Relaxed structures from a DFT study of N on Si's site at the Si core of the basal 90° Shockley partial in SiC (P63mc)

They can include metastable forms and reference structures, such as a clean host or a free molecule. Learned potentials proposed many of the starting structures, and made any amorphous part.

The defect in the dipole's cell (C448NSi447, charge -1), relaxed in r2SCAN:
896
Lattice="19.5527 -20.1928 -1.5565 17.7566 20.1928 1.5522 0 0 12.3107" pbc="T T T"
Si 8.973 -2.388 -0.184
C 8.889 -5.507 -0.061
C 17.578 -17.963 -0.013
Si 19.367 -17.342 -0.009
C 19.455 -15.448 -0.009
Si 15.94 -14.794 -0.007
Si 21.242 -14.823 -0.011
C 15.972 -12.903 -0.009
C 21.284 -12.92 -0.014
Si 14.207 -12.275 -0.007
Si 19.512 -12.286 -0.012
Si 24.853 -12.306 -0.022
C 14.205 -10.4 -0.009
C 19.521 -10.394 -0.012
C 24.866 -10.395 -0.018
Si 12.429 -9.792 -0.009
Si 17.743 -9.764 -0.01
Si 28.432 -9.754 -0.02
Si 23.086 -9.75 -0.015
C 12.411 -7.917 -0.016
C 17.721 -7.872 -0.011
C 23.08 -7.838 -0.014
C 28.441 -7.826 -0.016
Si 8.883 -7.357 -0.031
Si 14.171 -7.284 -0.011
Si 19.491 -7.239 -0.012
Si 24.864 -7.185 -0.016
Si 30.233 -7.199 -0.021
C 14.13 -5.406 -0.009
C 19.437 -5.35 -0.012
C 24.838 -5.27 -0.015
C 30.258 -5.285 -0.025
Si 10.644 -4.89 -0.018
Si 5.407 -4.814 -0.02
Si 15.875 -4.748 -0.008
Si 21.204 -4.703 -0.016
Si 32.073 -4.679 -0.014
Si 26.628 -4.58 0.002
C 10.652 -3.058 -0.009
C 5.489 -2.927 -0.018
C 15.774 -2.857 -0.002
C 21.088 -2.81 -0.021
C 32.151 -2.771 -0.018
C 26.584 -2.615 0.04
Si 13.989 -2.255 0.002
Si 3.787 -2.239 0.011
Si 19.271 -2.198 -0.012
Si 24.663 -2.101 -0.011
Si 30.356 -2.093 -0.039
C 13.786 -0.367 0.026
C 19.06 -0.313 -0.011
C 35.998 -0.301 -0.01
C 4.053 -0.346 0.071
Si 5.93 0.243 0.122
Si 11.992 0.228 0.07
Si 27.183 0.56 0.444
Si 9.405 0.204 1.202
C 8.07 -3.03 1.363
Si 25.088 0.538 1.421
C 8.968 2.095 1.413
C 20.231 -17.979 1.533
Si 22.038 -17.362 1.536
C 22.12 -15.465 1.529
C 16.809 -15.43 1.53
Si 18.585 -14.807 1.529
Si 23.919 -14.849 1.521
C 13.327 -12.881 1.533
C 18.625 -12.91 1.527
C 23.954 -12.938 1.519
Si 16.857 -12.28 1.529
Si 22.179 -12.293 1.524
C 11.549 -10.411 1.532
C 16.861 -10.396 1.528
C 22.192 -10.392 1.524
C 27.54 -10.406 1.518
Si 9.772 -9.814 1.531
Si 15.085 -9.776 1.53
Si 20.41 -9.759 1.527
Si 25.761 -9.748 1.52
C 9.764 -7.947 1.516
C 15.063 -7.893 1.527
C 20.393 -7.859 1.527
C 25.762 -7.826 1.522
Si 11.529 -7.328 1.529
Si 16.825 -7.256 1.528
Si 22.17 -7.22 1.525
Si 27.547 -7.173 1.523
C 6.256 -5.458 1.518
C 11.508 -5.466 1.53
C 16.773 -5.37 1.53
C 22.122 -5.326 1.524
C 27.553 -5.25 1.528
Si 8.028 -4.88 1.459
Si 13.242 -4.788 1.53
Si 18.529 -4.725 1.528
Si 23.898 -4.666 1.52
Si 29.382 -4.643 1.526
C 2.886 -2.871 1.541
C 13.167 -2.897 1.541
C 18.414 -2.832 1.529
C 23.783 -2.773 1.513
C 29.451 -2.75 1.528
Si 6.371 -2.36 1.527
Si 11.396 -2.312 1.526
Si 16.613 -2.216 1.538
Si 21.947 -2.172 1.519
Si 33.104 -2.167 1.525
C 1.341 -0.316 1.548
C 21.706 -0.29 1.506
C 33.337 -0.274 1.489
Si 19.905 0.328 1.527
Si 35.146 0.338 1.519
Si 29.924 0.401 1.533
C 14.385 2.178 1.549
C 19.729 2.22 1.539
Si 5.18 2.797 1.544
Si 10.753 2.758 1.515
Si 16.158 2.821 1.545
Si 21.476 2.862 1.539
C 5.248 4.698 1.534
C 10.689 4.66 1.53
C 16.07 4.712 1.543
C 21.399 4.748 1.548
Si 7.056 5.31 1.507
Si 12.471 5.317 1.539
Si 17.842 5.354 1.544
C 7.078 7.231 1.525
C 12.444 7.227 1.54
C 17.8 7.25 1.545
Si 10.655 7.857 1.536
Si 16.014 7.871 1.544
Si 21.344 7.885 1.549
C 10.657 9.774 1.54
C 16.007 9.766 1.544
C 21.329 9.764 1.546
C 26.643 9.774 1.545
Si 14.229 10.406 1.542
Si 19.558 10.396 1.545
Si 24.867 10.38 1.545
C 24.865 12.248 1.538
C 14.25 12.312 1.544
C 19.571 12.287 1.545
Si 16.038 12.933 1.545
Si 21.346 12.897 1.544
C 16.092 14.828 1.548
C 21.388 14.78 1.544
Si 17.887 15.452 1.549
Si 27.661 -2.071 1.597
C 11.156 -0.422 1.592
C 16.395 -0.331 1.555
Si 3.148 0.302 1.566
Si 14.574 0.284 1.581
C 3.352 2.194 1.55
C 30.091 2.295 1.57
C 24.909 2.394 1.564
Si 31.86 2.896 1.551
Si 26.661 3.002 1.642
C 31.924 4.784 1.55
C 26.663 4.858 1.596
Si 23.151 5.402 1.559
Si 28.427 5.459 1.562
C 23.12 7.282 1.554
C 28.427 7.325 1.551
Si 26.651 7.912 1.558
C 17.999 17.348 1.555
Si 16.246 17.998 1.551
C 6.743 -0.524 1.759
C 28.175 -0.233 1.773
C 8.276 -0.528 2.472
Si 8.807 -2.359 2.906
Si 8.882 -7.344 3.049
C 8.878 -5.483 3.022
Si 24.678 -2.114 3.031
C 24.366 -0.237 2.986
C 30.818 -0.242 3.02
Si 22.544 0.357 3.039
Si 7.941 2.719 2.971
C 7.954 4.642 3.025
C 17.578 -17.962 3.067
Si 19.365 -17.34 3.07
C 19.454 -15.446 3.068
Si 15.95 -14.781 3.07
Si 21.241 -14.821 3.066
C 15.978 -12.895 3.069
C 21.283 -12.919 3.063
Si 14.209 -12.278 3.073
Si 19.512 -12.286 3.066
Si 24.855 -12.309 3.056
C 14.207 -10.404 3.07
C 19.521 -10.394 3.066
C 24.867 -10.397 3.06
Si 12.432 -9.798 3.07
Si 17.742 -9.766 3.067
Si 23.085 -9.753 3.063
Si 28.432 -9.753 3.059
C 12.418 -7.929 3.063
C 17.72 -7.873 3.067
C 23.076 -7.843 3.063
C 28.44 -7.824 3.064
Si 14.173 -7.285 3.065
Si 19.49 -7.24 3.066
Si 24.859 -7.193 3.062
Si 30.232 -7.197 3.071
C 14.133 -5.407 3.064
C 19.436 -5.35 3.066
C 24.83 -5.286 3.058
C 30.259 -5.282 3.079
Si 5.407 -4.82 3.067
Si 10.617 -4.834 3.051
Si 15.875 -4.746 3.069
Si 21.202 -4.705 3.063
Si 32.083 -4.689 3.072
Si 26.621 -4.609 3.062
C 5.494 -2.941 3.074
C 10.574 -2.938 3.056
C 15.771 -2.853 3.075
C 21.083 -2.812 3.059
C 32.178 -2.797 3.077
C 26.565 -2.685 3.055
Si 3.781 -2.249 3.081
Si 13.981 -2.248 3.084
Si 19.269 -2.198 3.067
Si 30.404 -2.102 3.073
C 13.702 -0.366 3.139
C 3.969 -0.35 3.11
C 19.054 -0.313 3.064
C 35.998 -0.3 3.068
Si 5.763 0.24 3.146
Si 0.498 0.322 3.09
Si 17.254 0.311 3.081
Si 32.559 0.363 3.057
C 6.067 2.131 3.067
C 11.664 2.12 3.086
C 17.074 2.204 3.081
C 22.35 2.246 3.083
C 32.715 2.258 3.08
Si 13.456 2.783 3.089
Si 18.832 2.842 3.079
Si 24.067 2.93 3.109
Si 34.486 2.871 3.08
Si 29.281 2.999 3.105
C 13.379 4.681 3.08
C 18.745 4.729 3.083
C 24.03 4.803 3.11
C 29.303 4.854 3.093
Si 9.759 5.281 3.064
Si 15.16 5.335 3.082
Si 20.506 5.371 3.087
Si 25.781 5.447 3.126
Si 31.071 5.436 3.089
C 9.758 7.209 3.073
C 15.123 7.239 3.082
C 20.466 7.261 3.088
C 25.769 7.313 3.104
Si 7.978 7.867 3.067
Si 13.334 7.863 3.081
Si 18.686 7.877 3.084
Si 23.995 7.901 3.095
Si 29.311 7.917 3.09
C 13.332 9.769 3.081
C 18.673 9.765 3.084
C 23.983 9.768 3.086
Si 11.552 10.424 3.079
Si 16.899 10.4 3.083
Si 22.211 10.388 3.085
C 11.567 12.346 3.081
C 16.918 12.299 3.084
C 22.216 12.269 3.082
Si 18.698 12.919 3.085
Si 23.99 12.865 3.077
Si 13.364 12.957 3.081
C 18.751 14.808 3.087
C 13.408 14.857 3.082
Si 20.536 15.427 3.086
Si 15.216 15.472 3.086
C 15.321 17.371 3.087
Si 18.906 17.98 3.094
Si 11.822 0.219 3.186
C 27.534 2.384 3.17
Si 27.87 0.566 3.456
Si 8.338 0.213 4.293
C 8.056 -3.009 4.497
Si 29.973 0.534 4.501
C 8.795 2.081 4.502
C 20.228 -17.978 4.609
Si 22.034 -17.359 4.612
C 22.119 -15.464 4.604
C 16.807 -15.431 4.609
Si 18.583 -14.808 4.608
Si 23.918 -14.848 4.596
C 13.324 -12.891 4.611
C 18.624 -12.911 4.606
C 23.954 -12.937 4.595
Si 16.857 -12.281 4.609
Si 22.178 -12.294 4.601
C 11.55 -10.416 4.61
C 16.861 -10.397 4.608
C 22.191 -10.394 4.602
C 27.539 -10.407 4.595
Si 9.774 -9.815 4.606
Si 15.085 -9.776 4.608
Si 20.41 -9.759 4.604
Si 25.761 -9.749 4.599
C 9.766 -7.95 4.588
C 15.063 -7.891 4.606
C 20.392 -7.859 4.604
C 25.76 -7.828 4.601
Si 11.528 -7.326 4.593
Si 16.825 -7.256 4.606
Si 22.17 -7.221 4.603
Si 27.544 -7.171 4.604
C 6.256 -5.465 4.599
C 11.507 -5.46 4.583
C 16.772 -5.37 4.607
C 22.123 -5.325 4.602
C 27.533 -5.244 4.61
Si 8.02 -4.871 4.558
Si 13.248 -4.799 4.604
Si 18.528 -4.725 4.606
Si 23.903 -4.668 4.597
Si 29.335 -4.591 4.607
C 2.887 -2.865 4.622
C 13.182 -2.919 4.612
C 18.414 -2.832 4.608
C 23.802 -2.769 4.584
C 29.328 -2.618 4.603
Si 11.415 -2.366 4.626
Si 6.374 -2.301 4.609
Si 16.615 -2.217 4.614
Si 21.953 -2.171 4.595
Si 33.122 -2.169 4.611
C 1.352 -0.316 4.642
C 16.41 -0.331 4.621
C 21.689 -0.292 4.575
C 33.379 -0.279 4.6
Si 14.6 0.286 4.639
Si 19.896 0.327 4.6
Si 35.16 0.338 4.614
Si 25.089 0.385 4.573
C 3.365 2.189 4.635
C 14.401 2.18 4.622
C 19.723 2.22 4.619
C 24.953 2.285 4.634
C 30.148 2.392 4.625
Si 10.684 2.685 4.598
Si 5.2 2.782 4.628
Si 16.166 2.824 4.621
Si 21.469 2.861 4.623
Si 31.894 2.935 4.623
C 10.655 4.62 4.609
C 5.256 4.688 4.615
C 16.075 4.714 4.62
C 21.398 4.748 4.628
C 31.944 4.811 4.624
Si 7.063 5.296 4.587
Si 12.454 5.297 4.616
Si 17.844 5.355 4.622
Si 23.148 5.409 4.641
Si 28.427 5.443 4.642
C 7.08 7.223 4.602
C 12.436 7.217 4.617
C 17.801 7.251 4.623
C 23.118 7.285 4.635
C 28.427 7.313 4.63
Si 10.652 7.858 4.613
Si 16.015 7.871 4.621
Si 21.343 7.886 4.628
Si 26.652 7.901 4.642
C 10.657 9.775 4.616
C 16.007 9.766 4.621
C 21.328 9.764 4.624
C 26.643 9.766 4.626
Si 14.229 10.408 4.62
Si 19.558 10.395 4.623
Si 24.869 10.378 4.623
C 14.25 12.314 4.62
C 19.57 12.286 4.623
C 24.867 12.251 4.616
Si 16.038 12.933 4.622
Si 21.346 12.896 4.622
C 16.093 14.827 4.624
C 21.387 14.777 4.623
Si 17.887 15.452 4.626
C 18 17.35 4.632
Si 16.247 17.997 4.629
Si 27.363 -2.05 4.661
C 6.592 -0.404 4.688
C 26.822 -0.233 4.71
Si 3.173 0.298 4.668
Si 26.669 2.969 4.691
C 26.663 4.831 4.664
C 11.025 -0.535 4.836
C 9.482 -0.556 5.513
Si 8.973 -2.388 5.971
C 17.574 -17.964 6.146
Si 19.364 -17.343 6.149
C 19.454 -15.449 6.147
Si 15.936 -14.797 6.147
Si 21.242 -14.823 6.145
C 15.97 -12.905 6.146
C 21.284 -12.92 6.142
Si 14.205 -12.279 6.148
Si 19.512 -12.287 6.144
Si 24.853 -12.307 6.134
C 14.205 -10.404 6.146
C 19.521 -10.395 6.144
C 24.865 -10.397 6.138
Si 12.429 -9.795 6.146
Si 17.743 -9.765 6.145
Si 23.084 -9.754 6.141
Si 28.432 -9.756 6.136
C 12.412 -7.919 6.139
C 17.721 -7.872 6.145
C 23.074 -7.846 6.141
C 28.441 -7.829 6.14
Si 8.883 -7.358 6.124
Si 14.171 -7.284 6.145
Si 19.491 -7.239 6.144
Si 24.856 -7.196 6.141
Si 30.233 -7.2 6.133
C 8.889 -5.507 6.094
C 14.13 -5.406 6.147
C 19.437 -5.35 6.144
C 24.823 -5.293 6.143
C 30.259 -5.291 6.127
Si 10.644 -4.889 6.137
Si 5.407 -4.815 6.136
Si 15.875 -4.748 6.147
Si 21.204 -4.704 6.141
Si 32.074 -4.678 6.14
C 10.652 -3.058 6.146
C 5.488 -2.927 6.138
C 21.088 -2.81 6.139
C 32.157 -2.779 6.133
Si 19.271 -2.197 6.147
Si 30.351 -2.075 6.142
C 24.23 -0.273 6.093
C 30.715 -0.197 6.077
Si 22.498 0.343 6.129
Si 32.51 0.373 6.119
C 11.69 2.121 6.141
Si 7.952 2.723 6.09
C 7.958 4.645 6.125
Si 9.759 5.284 6.143
Si 7.978 7.867 6.144
Si 26.613 -4.616 6.169
C 15.775 -2.857 6.154
C 26.54 -2.71 6.211
Si 13.99 -2.255 6.157
Si 3.786 -2.239 6.167
Si 24.647 -2.125 6.151
C 13.787 -0.366 6.181
C 4.051 -0.346 6.227
C 19.06 -0.312 6.152
C 35.999 -0.301 6.158
Si 11.993 0.228 6.226
Si 0.489 0.323 6.172
Si 17.247 0.31 6.165
C 6.098 2.14 6.184
C 17.071 2.203 6.163
C 22.354 2.241 6.157
C 27.52 2.337 6.214
C 32.708 2.262 6.157
Si 13.468 2.795 6.152
Si 18.831 2.839 6.161
Si 24.082 2.918 6.17
Si 29.267 2.941 6.175
Si 34.48 2.87 6.16
C 13.383 4.688 6.155
C 18.744 4.728 6.162
C 24.035 4.789 6.175
C 29.294 4.818 6.175
Si 15.162 5.339 6.157
Si 20.506 5.369 6.167
Si 25.8 5.396 6.217
Si 31.062 5.421 6.165
C 9.759 7.212 6.15
C 15.125 7.24 6.159
C 20.465 7.259 6.166
C 25.778 7.28 6.19
Si 13.335 7.862 6.155
Si 18.685 7.877 6.163
Si 24.002 7.888 6.175
Si 29.31 7.911 6.168
C 13.334 9.766 6.157
C 18.672 9.764 6.162
C 23.988 9.76 6.163
Si 11.554 10.418 6.155
Si 16.898 10.4 6.161
Si 22.214 10.384 6.162
C 11.573 12.333 6.157
C 16.917 12.299 6.162
C 22.218 12.265 6.16
Si 18.698 12.919 6.162
Si 23.991 12.861 6.156
Si 13.366 12.954 6.161
C 18.751 14.809 6.165
C 13.415 14.851 6.164
Si 20.536 15.429 6.164
Si 15.22 15.469 6.165
C 15.333 17.365 6.168
Si 18.907 17.98 6.175
Si 5.929 0.243 6.278
Si 27.183 0.502 6.421
Si 9.406 0.204 7.357
C 8.07 -3.03 7.518
C 28.244 -0.385 7.469
Si 25.121 0.512 7.539
Si 8.028 -4.88 7.614
Si 29.845 0.377 7.636
C 8.968 2.095 7.568
C 20.228 -17.98 7.69
Si 22.036 -17.362 7.692
C 22.119 -15.466 7.685
C 16.803 -15.433 7.685
Si 18.581 -14.809 7.683
Si 23.919 -14.85 7.676
C 13.325 -12.889 7.688
C 18.623 -12.912 7.683
C 23.954 -12.938 7.675
Si 16.856 -12.282 7.683
Si 22.179 -12.294 7.68
C 11.549 -10.416 7.685
C 16.86 -10.398 7.683
C 22.191 -10.394 7.681
C 27.54 -10.407 7.674
Si 9.773 -9.814 7.684
Si 15.085 -9.778 7.684
Si 20.409 -9.76 7.682
Si 25.761 -9.75 7.677
C 9.765 -7.947 7.67
C 15.063 -7.894 7.682
C 20.392 -7.861 7.683
C 25.761 -7.831 7.679
Si 11.529 -7.328 7.683
Si 16.825 -7.256 7.684
Si 22.169 -7.223 7.681
Si 27.547 -7.179 7.683
C 6.256 -5.459 7.673
C 11.509 -5.466 7.685
C 16.773 -5.371 7.686
C 22.119 -5.33 7.681
C 27.555 -5.266 7.69
Si 13.242 -4.788 7.685
Si 18.528 -4.725 7.684
Si 23.896 -4.672 7.681
Si 29.388 -4.661 7.687
C 2.885 -2.871 7.697
C 13.168 -2.897 7.696
C 18.414 -2.832 7.686
C 23.78 -2.779 7.683
C 29.469 -2.795 7.694
Si 6.371 -2.36 7.682
Si 11.396 -2.312 7.681
Si 16.613 -2.217 7.695
Si 21.948 -2.175 7.683
Si 33.099 -2.169 7.68
Si 27.683 -2.061 7.682
C 11.156 -0.422 7.747
C 1.34 -0.316 7.708
C 16.395 -0.331 7.713
C 21.703 -0.293 7.688
C 33.331 -0.276 7.677
Si 3.147 0.302 7.724
Si 14.574 0.284 7.737
Si 19.905 0.326 7.696
Si 35.138 0.336 7.692
C 3.351 2.194 7.707
C 14.384 2.178 7.705
C 19.731 2.219 7.699
C 30.073 2.287 7.71
C 24.928 2.36 7.723
Si 5.18 2.797 7.7
Si 10.753 2.758 7.67
Si 16.158 2.821 7.701
Si 21.48 2.859 7.699
Si 31.845 2.887 7.695
C 5.248 4.698 7.69
C 10.689 4.66 7.685
C 16.07 4.712 7.698
C 21.4 4.746 7.706
C 31.92 4.778 7.702
Si 7.056 5.309 7.663
Si 12.471 5.317 7.694
Si 17.841 5.354 7.7
Si 23.154 5.395 7.717
Si 28.429 5.431 7.717
C 7.078 7.231 7.68
C 12.444 7.227 7.695
C 17.799 7.25 7.701
C 23.12 7.276 7.711
C 28.426 7.305 7.707
Si 10.655 7.857 7.691
Si 16.014 7.871 7.699
Si 21.345 7.883 7.705
Si 26.655 7.902 7.716
C 10.658 9.774 7.694
C 16.007 9.766 7.699
C 21.33 9.762 7.701
C 26.645 9.767 7.701
Si 14.228 10.405 7.698
Si 19.559 10.395 7.701
Si 24.87 10.375 7.701
C 24.866 12.245 7.693
C 14.25 12.311 7.7
C 19.572 12.286 7.701
Si 16.037 12.933 7.701
Si 21.347 12.896 7.699
C 16.092 14.826 7.704
C 21.388 14.779 7.699
Si 17.887 15.451 7.705
C 18 17.348 7.711
Si 16.247 17.996 7.708
Si 26.716 2.835 7.812
C 26.694 4.755 7.78
C 6.744 -0.524 7.914
C 8.277 -0.528 8.627
Si 8.807 -2.359 9.061
Si 7.941 2.719 9.127
C 17.566 -17.963 9.221
Si 19.359 -17.342 9.225
C 19.45 -15.448 9.223
Si 15.947 -14.783 9.226
Si 21.239 -14.822 9.221
C 15.977 -12.897 9.224
C 21.282 -12.92 9.219
Si 14.208 -12.28 9.227
Si 19.511 -12.287 9.222
Si 24.855 -12.309 9.212
C 14.207 -10.406 9.224
C 19.521 -10.395 9.222
C 24.867 -10.398 9.216
Si 12.432 -9.799 9.223
Si 17.742 -9.766 9.223
Si 23.086 -9.752 9.218
Si 28.432 -9.755 9.216
C 12.418 -7.929 9.217
C 17.72 -7.873 9.223
C 23.078 -7.842 9.219
C 28.441 -7.829 9.223
Si 8.882 -7.344 9.204
Si 14.173 -7.285 9.22
Si 19.49 -7.24 9.222
Si 24.862 -7.19 9.217
Si 30.234 -7.205 9.229
C 8.878 -5.482 9.177
C 14.133 -5.407 9.22
C 19.435 -5.351 9.223
C 24.836 -5.282 9.216
C 30.262 -5.301 9.24
Si 5.408 -4.82 9.222
Si 10.617 -4.834 9.206
Si 15.875 -4.747 9.224
Si 21.202 -4.706 9.22
Si 32.076 -4.686 9.226
Si 26.63 -4.592 9.217
C 5.494 -2.942 9.229
C 10.574 -2.938 9.211
C 15.771 -2.853 9.231
C 21.082 -2.815 9.22
C 32.166 -2.788 9.231
C 26.585 -2.66 9.207
Si 3.782 -2.249 9.236
Si 13.98 -2.248 9.24
Si 19.269 -2.2 9.226
Si 24.708 -2.113 9.188
Si 30.378 -2.104 9.219
C 19.052 -0.315 9.227
C 35.992 -0.3 9.235
C 24.45 -0.233 9.152
C 30.685 -0.224 9.197
Si 17.253 0.31 9.24
Si 22.588 0.357 9.201
Si 32.483 0.366 9.216
C 6.067 2.131 9.222
C 11.663 2.12 9.241
C 17.075 2.204 9.237
C 22.368 2.244 9.24
C 32.695 2.257 9.234
Si 13.455 2.783 9.244
Si 18.832 2.841 9.235
Si 34.472 2.867 9.233
C 7.954 4.642 9.18
C 13.378 4.681 9.235
C 18.744 4.729 9.238
Si 9.759 5.281 9.219
Si 15.159 5.336 9.238
Si 20.505 5.371 9.242
Si 31.069 5.426 9.243
C 9.758 7.209 9.229
C 15.123 7.239 9.238
C 20.464 7.26 9.242
Si 7.978 7.866 9.223
Si 13.334 7.863 9.236
Si 18.685 7.877 9.239
Si 24 7.892 9.248
Si 29.31 7.91 9.243
C 13.332 9.768 9.237
C 18.672 9.765 9.239
C 23.986 9.762 9.24
Si 11.553 10.423 9.234
Si 16.898 10.401 9.238
Si 22.214 10.385 9.24
C 11.567 12.343 9.236
C 16.917 12.299 9.24
C 22.217 12.267 9.238
Si 18.698 12.918 9.24
Si 23.99 12.864 9.231
Si 13.362 12.958 9.237
C 18.751 14.808 9.242
C 13.406 14.856 9.239
Si 20.536 15.427 9.241
Si 15.214 15.473 9.241
C 15.319 17.37 9.244
C 3.97 -0.35 9.266
C 13.7 -0.366 9.294
Si 5.764 0.24 9.302
Si 11.822 0.219 9.342
Si 0.495 0.321 9.251
Si 24.089 2.924 9.262
Si 29.299 2.98 9.262
C 24.037 4.796 9.265
C 29.296 4.835 9.252
Si 25.797 5.414 9.278
C 25.776 7.291 9.254
Si 18.906 17.98 9.251
C 27.637 2.161 9.503
N 28.056 0.781 10.13
Si 8.338 0.213 10.449
Si 29.798 0.6 10.612
C 9.765 -7.948 10.743
Si 11.528 -7.326 10.747
C 11.507 -5.46 10.738
Si 8.02 -4.871 10.713
C 8.056 -3.009 10.652
C 23.815 -2.76 10.741
Si 21.961 -2.172 10.749
C 21.712 -0.293 10.728
Si 25.222 0.425 10.718
C 8.796 2.081 10.658
Si 7.063 5.296 10.742
C 20.227 -17.978 10.762
Si 22.033 -17.359 10.765
C 22.118 -15.464 10.758
C 16.804 -15.433 10.764
Si 18.582 -14.809 10.764
Si 23.918 -14.848 10.751
C 13.325 -12.887 10.768
C 18.623 -12.912 10.762
C 23.954 -12.937 10.751
Si 16.857 -12.281 10.764
Si 22.179 -12.293 10.756
C 11.55 -10.412 10.763
C 16.86 -10.397 10.763
C 22.192 -10.392 10.758
C 27.539 -10.408 10.752
Si 9.773 -9.813 10.759
Si 15.084 -9.775 10.762
Si 20.41 -9.759 10.76
Si 25.761 -9.748 10.754
C 15.062 -7.891 10.761
C 20.394 -7.858 10.76
C 25.762 -7.825 10.757
Si 16.824 -7.256 10.761
Si 22.173 -7.218 10.758
Si 27.544 -7.168 10.76
C 6.256 -5.464 10.754
C 16.772 -5.371 10.763
C 22.128 -5.322 10.757
C 27.536 -5.236 10.766
Si 13.248 -4.799 10.759
Si 18.527 -4.726 10.762
Si 23.908 -4.658 10.751
Si 29.337 -4.6 10.756
C 2.888 -2.865 10.777
C 13.181 -2.919 10.767
C 18.412 -2.834 10.764
C 29.342 -2.639 10.752
Si 11.415 -2.365 10.781
Si 6.375 -2.301 10.765
Si 16.614 -2.217 10.77
Si 33.11 -2.167 10.76
Si 27.433 -1.982 10.762
C 6.593 -0.404 10.843
C 1.355 -0.317 10.797
C 16.407 -0.331 10.777
C 33.328 -0.276 10.755
Si 3.175 0.297 10.822
Si 14.598 0.286 10.794
Si 19.908 0.327 10.753
Si 35.134 0.339 10.769
C 3.366 2.188 10.79
C 14.4 2.18 10.778
C 19.728 2.219 10.771
C 24.978 2.305 10.795
C 30.149 2.397 10.792
Si 10.684 2.685 10.754
Si 5.2 2.782 10.783
Si 16.165 2.824 10.775
Si 21.474 2.862 10.773
Si 31.89 2.935 10.779
C 10.655 4.62 10.765
C 5.256 4.688 10.77
C 16.074 4.714 10.775
C 21.398 4.749 10.78
C 26.675 4.823 10.823
C 31.94 4.809 10.782
Si 12.453 5.297 10.771
Si 17.844 5.356 10.777
Si 23.147 5.412 10.789
Si 28.431 5.441 10.8
C 7.081 7.223 10.758
C 12.436 7.216 10.773
C 17.8 7.251 10.778
C 23.117 7.287 10.786
C 28.429 7.312 10.786
Si 10.653 7.858 10.768
Si 16.015 7.871 10.776
Si 21.342 7.887 10.781
Si 26.654 7.904 10.788
C 10.658 9.774 10.772
C 16.007 9.766 10.776
C 21.328 9.765 10.779
C 26.644 9.768 10.776
Si 14.229 10.408 10.775
Si 19.558 10.396 10.778
Si 24.87 10.379 10.777
C 14.249 12.315 10.776
C 19.57 12.286 10.778
C 24.867 12.251 10.77
Si 16.037 12.934 10.778
Si 21.346 12.896 10.777
C 16.091 14.829 10.78
C 21.387 14.778 10.778
Si 17.886 15.453 10.782
C 17.998 17.351 10.788
Si 16.243 17.997 10.785
C 27.109 -0.062 10.921
Si 26.7 2.959 10.891
C 11.025 -0.535 10.992
C 9.482 -0.556 11.668
C 24.303 -0.244 12.222
C 30.566 -0.193 12.204
Si 7.952 2.723 12.245
Si 0.489 0.323 12.321
Si 17.247 0.31 12.317
Si 22.532 0.352 12.263
Si 32.454 0.379 12.265
C 6.098 2.14 12.339
C 11.69 2.121 12.297
C 17.072 2.203 12.316
C 22.357 2.246 12.306
C 32.696 2.261 12.315
Si 13.468 2.795 12.308
Si 18.831 2.839 12.313
Si 24.076 2.935 12.318
Si 34.476 2.867 12.316
C 7.958 4.645 12.28
C 13.383 4.688 12.311
C 18.744 4.728 12.316
C 24.032 4.804 12.323
C 29.298 4.827 12.339
Si 9.759 5.284 12.299
Si 15.163 5.339 12.312
Si 20.505 5.37 12.319
Si 31.065 5.426 12.324
C 9.759 7.212 12.306
C 15.125 7.24 12.314
C 20.465 7.261 12.32
C 25.772 7.307 12.331
Si 7.978 7.867 12.3
Si 13.335 7.861 12.311
Si 18.685 7.877 12.318
Si 23.996 7.899 12.325
Si 29.311 7.917 12.322
C 13.334 9.766 12.312
C 18.672 9.765 12.317
C 23.984 9.767 12.317
Si 11.555 10.417 12.312
Si 16.898 10.401 12.316
Si 22.212 10.387 12.317
C 11.574 12.33 12.317
C 16.917 12.3 12.317
C 22.217 12.268 12.315
Si 18.698 12.919 12.317
Si 23.991 12.862 12.311
Si 13.365 12.955 12.317
C 18.751 14.81 12.319
C 13.412 14.855 12.32
Si 20.536 15.43 12.319
Si 15.217 15.472 12.32
C 15.324 17.37 12.324
Si 18.907 17.98 12.33
Si 29.269 2.954 12.351
Si 25.788 5.438 12.351
C 27.519 2.375 12.452
